Computed values

1. O vacancy with extra NH, near the a-HfO2/a-In2O3 interface, 5.4 Å into the a-HfO2 from interface 1: DFT-r2SCAN (remark: one site in one model; a nearby site is lower; a lower state of another sort isn't counted; a lower structure may be missing; the passivant doesn't stay bonded at the defect; the defect moves or rebonds away from this site; includes a wider rearrangement of the stack; not checked against measurements) binding energy (positive if bound) relative to a free NH radical, charge +2 before and after 2.81 eV